First-principles data

compound  space group  method  result
Cu5Ta  P-62m  MACE-MPA-0 (machine-learned potential)  bulk modulus B 160 GPa
W3Sc4S  Cmmm  HISS  calculated Eg 0.00 eV